Simulation summary

According to rev-vdW-DF2//r²SCAN+rVV10, the reaction O-GaEt(OH)* + H2O → O-Ga(OH)2* + C2H6 (co-reactant's ligand exchange; following O-H* + GaEt3 → O-GaEt2* + C2H6 and then O-GaEt2* + H2O → O-GaEt(OH)* + C2H6; the grafted Ga is bonded to one O and one OH of the surface) on α-cristobalite SiO2(101) with 4.9 single silanols per nm² (1.63 nm² cell) (remark: not checked against measurements; includes a rearrangement of the surface) has an adsorption energy before reaction (negative if bound) of -0.92 eV.